Compound  Symmetry  Method  Remark  Highest-frequency Γ mode without LO–TO splitting [cm⁻¹]
Hf5Bi4  I4/m, tetragonal  MACE-MPA-0 (machine-learned potential)  without LO-TO splitting  107